initially bare TiN(100), after 11.2 exchanges per nm² of N for 2 O, one impact of a neutral 25 eV Ar atom, incident along the normal, aimed at a point 0.1 Å from the highest Ti atom, on a line that passes 0.10 Å from Ti at the top and 1.69 Å from O 0.4 Å above the top, slab at 0 K, depths below the host's highest atom, negative above it | r2SCAN molecular dynamics (remark: one trajectory, not a mean) | shortest projectile–atom distance in the 46.7 fs snapshot: 2.63 angstrom | shortest projectile–atom distance in the 63.4 fs snapshot: 3.08 angstrom | shortest projectile–atom distance in the 81.5 fs snapshot: 3.47 angstrom | shortest projectile–atom distance in the 98.3 fs snapshot: 3.91 angstrom
Ge(100)-(2×1):Cl with one Cl per dimer Ge atom, one impact of a neutral 25 eV Ar atom, incident along the normal, aimed at a point 0.1 Å from the highest atom, which is Cl, on a line that passes 0.10 Å from Cl 2.0 Å above the top and 0.69 Å from Ge at the top, slab at 0 K, depths below the host's highest atom, negative above it | r2SCAN molecular dynamics (remark: one trajectory, not a mean) | shortest projectile–atom distance in the 1.2 fs snapshot: 3.68 angstrom | shortest projectile–atom distance in the 7.1 fs snapshot: 3.03 angstrom | shortest projectile–atom distance in the 13 fs snapshot: 2.38 angstrom | shortest projectile–atom distance in the 19.3 fs snapshot: 1.79 angstrom | shortest projectile–atom distance in the 25.9 fs snapshot: 1.57 angstrom | shortest projectile–atom distance in the 40.2 fs snapshot: 2.42 angstrom
Si(100)-(2×1):F with one F per dimer Si atom, one impact of a neutral 5 eV H atom, incident along the normal, aimed at a point 0.1 Å from the highest Si atom, on a line that passes 0.59 Å from F 1.5 Å above the top and 0.10 Å from Si at the top, slab at 0 K, depths below the host's highest atom, negative above it | r2SCAN molecular dynamics (remark: one trajectory, not a mean) | shortest projectile–atom distance in the 0.3 fs snapshot: 2.83 angstrom | shortest projectile–atom distance in the 2.3 fs snapshot: 2.22 angstrom | shortest projectile–atom distance in the 4.4 fs snapshot: 1.62 angstrom | shortest projectile–atom distance in the 6.6 fs snapshot: 1.08 angstrom | shortest projectile–atom distance in the 9.1 fs snapshot: 0.83 angstrom | shortest projectile–atom distance in the 11.6 fs snapshot: 1.34 angstrom
bare Si0.5Ge0.5(100), with buckled dimers (p(2×2)), one impact of a neutral 50 eV Ar atom, incident along the normal, aimed at a point 0.1 Å from the highest Si atom, on a line that passes 0.10 Å from Si 0.9 Å below the top and 1.97 Å from Ge 3.1 Å below the top, slab at 0 K, depths below the host's highest atom, negative above it | r2SCAN molecular dynamics (remark: one trajectory, not a mean) | shortest projectile–atom distance in the 31.1 fs snapshot: 2.41 angstrom | shortest projectile–atom distance in the 55.5 fs snapshot: 2.27 angstrom | shortest projectile–atom distance in the 109.6 fs snapshot: 3.44 angstrom | shortest projectile–atom distance in the 160.9 fs snapshot: 2.80 angstrom | shortest projectile–atom distance in the 228.9 fs snapshot: 3.39 angstrom | shortest projectile–atom distance in the 288.9 fs snapshot: 4.06 angstrom
a-Si₃N₄ with F and NH (rearranged structure), one impact of a neutral 15 eV Ar atom, incident along the normal, on a line that passes 1.77 Å from H 0.7 Å above the top and 1.30 Å from N at the top, slab at 0 K, depths below the host's highest atom, negative above it | r2SCAN molecular dynamics (remark: one trajectory, not a mean; a learned potential made the glass) | shortest projectile–atom distance in the 1.3 fs snapshot: 3.05 angstrom | shortest projectile–atom distance in the 8.8 fs snapshot: 2.56 angstrom | shortest projectile–atom distance in the 16.3 fs snapshot: 2.21 angstrom | shortest projectile–atom distance in the 25.3 fs snapshot: 1.99 angstrom | shortest projectile–atom distance in the 35.8 fs snapshot: 2.08 angstrom | shortest projectile–atom distance in the 40.3 fs snapshot: 2.03 angstrom
p(2×1)-O/Mo(110) with O at 0.5 ML in 3-fold hollow sites, one impact of a neutral 35 eV Ar atom, incident along the normal, aimed at a point 0.1 Å from the highest atom, which is O, on a line that passes 0.10 Å from O 1.1 Å above the top and 1.65 Å from Mo at the top, slab at 0 K, depths below the host's highest atom, negative above it | r2SCAN molecular dynamics (remark: one trajectory, not a mean) | shortest projectile–atom distance in the 73.2 fs snapshot: 2.86 angstrom | shortest projectile–atom distance in the 91.4 fs snapshot: 3.11 angstrom | shortest projectile–atom distance in the 109.5 fs snapshot: 3.43 angstrom | shortest projectile–atom distance in the 127.5 fs snapshot: 3.84 angstrom